Computed values

* AlCo<sub>4</sub>NiPt<sub>4</sub> (space group Cmmm): r²SCAN mean separation ⟨d⟩ between cobalt and its 14 closest neighbors 2.801 angstrom